Computed values

| crystal | case | theory | remark | result |
|---|---|---|---|---|
| a-InGaZnO4 functionalized with OH at 6.9 groups/nm² | O atom (in C5H8InO3; bonded to H and In, and to In of the surface; donating an H bond to O) of the adsorbed product of the step O-In(acac)2* + H2O → O-In(OH)(acac)* + Hacac (earlier: In(acac)3 binds at O-H and loses acac as Hacac), areal coverage of 0.86 per square nanometer | HSE06 ΔSCF on r2SCAN+rVV10 geometries | its lab check passed, but had no case like this; one small patch, and a learned potential made the glass; the surface is metastable, as it has a lower form; the product may have lower forms | binding energy Eb of the oxygen 1s level with respect to the vacuum level of the surface without adsorbates (calibrated to one measured line) 535.53 eV; ΔEB(O 1s) relative to the substrate line 0.99 eV |
| the reaction SiFN(CH3)2* → N(CH3)2* + SiF* on Si-terminated Mo5Si3(110) | - | r2SCAN+rVV10//rev-vdW-DF2 | the same calculation in rev-vdW-DF2 missed its lab check | forward activation barrier from the adsorbed reactant 1.10 eV |